Calculated properties

Ba2RuH6 (Fm-3m) / MS-B86bl / E_form -0.54 eV per atom
RhCu2In (P4/mmm) / DFT (PBEsol) / cell volume per atom 14.0 Å^3/atom
Pd7In (I4/mmm), ε = +3% along [100], all other strain components zero / PET-MAD-S 1.6 (machine-learned potential) (remark: without LO-TO splitting) / ω_max(Γ) 197 1/cm
Y2S2Te (P-3m1) / DFT (PBEsol) (remark: without LO-TO splitting) / ω_max(Γ) 290 1/cm
TaSiP (P4/nmm) / r²SCAN+SOC / cell volume per atom 15.1 Å^3/atom
ordered GaSb0.75P0.25 (P-43m), under uniaxial strain of -4.5% in the [111] direction / HISS / ΔE vs. the undeformed cell 21.70 meV per atom / uniaxial stress (tension positive) -5.915 GPa
K3WS4 (I-43m) / DFT (r2SCAN) / cell volume per atom 28.5 Å^3/atom
Sr2Hf3O8 (C2/m) / DFT (r2SCAN) / cell volume per atom 15.2 Å^3/atom
BaAuIn3 (I4mm), +2% biaxial strain in the (110) plane / PBEsol+D3(BJ) / N(E) within ~0.2 eV of EF 0.415 states/eV per atom
Cd3ZnS2Te2 (R3m) / Stillinger-Weber (force field) (remark: without LO-TO splitting) / ω_max(Γ) 412 1/cm
Y2Si2CN6 (Immm) / SG4 / average electron effective mass 0.83 m_0
Ba2PtCu (R3m) / hybrid DFT (HSE06) / calculated VBM–CBM gap 0.00 eV
CrB-type YSi (Cmcm), under uniaxial strain of -0.8% in the [100] direction / DFT (r2SCAN) / a-axis length 4.252 Å / cell parameter along the b axis 10.58 Å / c-axis lattice parameter 3.848 Å / D_calc 4.489 g cm⁻³ / mean NN distance 2.725 Å / shortest Si nearest-neighbour distance 2.500 Å; vs observed: YSi (Cmcm): a = 4.25, c = 3.83 Å (on the paper's own axes); unstrained YSi (Cmcm): density 4.53 g/cm³ (X-ray)
InGa3Sb4 (Pmm2) / TASK / average electron effective mass 0.03 m_0
Hf5Pt3 (P-4m2) / DFT (r2SCAN) (remark: without LO-TO splitting) / ω_max(Γ) 231 1/cm
Zr2SSeTe2 (Pm) / r²SCAN+D3(BJ) / lowest ω_opt(Γ) (< 0 if imaginary) 75.48 1/cm